Calculated properties

We ran r2SCAN on HSE06 geometries on Ga on Al's site next to Si on Al's site in θ-Al2O3 (space group C2/m) (charge 0, spin 1/2, on the Al site with 4 O at a mean 1.77 Å and the Al site with 4 O at a mean 1.77 Å, about C1 symmetry, nucleus: O with 1 Si at 1.68 Å and 2 Al at 1.90 to 1.95 Å, 1.68 Å from the atom with the most spin) (remark: this charge is never the stable one; the sign means little, as η is near 1) and found that its quadrupole coupling eQVzz/h of ¹⁷O is 3.79 MHz. We ran r2SCAN on HSE06 geometries on an Al–vacancy defect pair (Al_Si–V_O) in zircon-type ZrSiO₄ (charge 0, spin 1/2, about Cs symmetry, nucleus: O with 1 Al at 1.72 Å and 2 Zr at 2.05 to 2.22 Å, 1.72 Å from the atom with the most spin, mean of 2 alike) and found that its quadrupole coupling eQVzz/h of ¹⁷O is 1.32 MHz and its net spin on the atom (in its Voronoi cell) is 0.022 electrons.